First-principles data

crystal, system, method, remark, energy gain per atom on clustering of isolated adatoms (positive if clustering is favorable) [eV], energy cost of splitting off one atom as an isolated adatom [eV], formation energy per atom with respect to bulk metal [eV], E_b = (E_slab + n E_atom − E_cluster/slab)/n [eV]
Re cluster with 3 atoms on Pt(111), "lowest-energy structure found, unreacted with the surface", RPBE, the same calculation in r2SCAN+rVV10 missed its lab check, 0.75, 1.40, 1.78, 5.27